Calculated properties

1. cesium bismuth copper telluride CsBiCuTe3 in P2_1/m: r2SCAN+rVV10 absolute value of the nuclear quadrupole coupling constant of bismuth 43.2 MHz, highest NQR transition frequency for Bi 7.15 MHz, copper electric field gradient (Vzz) 4.18 ×10²¹ V/m², Cu quadrupolar asymmetry parameter ηQ 0.46, absolute value of the nuclear quadrupole coupling constant of copper 22.2 MHz, highest NQR transition frequency for Cu 11.5 MHz
2. MoO(HSO4)(SO4) in P2_1/c: r2SCAN+U+rVV10 effective mass of electrons along the crystallographic b axis 46 mₑ
3. thulium silver hafnium sulfide TmAgHfS4 in Imma: r²SCAN enthalpy of formation -1.69 eV atom⁻¹
4. intermetallic MnRh2Ir5 in I4/mmm: r²SCAN σ_abs/V for a small spherical nanoparticle in water at λ = 400–700 nm 7.3 μm²/μm³, σ_abs/V for a small spherical nanoparticle in water at λ = 700–1350 nm 2.0 μm²/μm³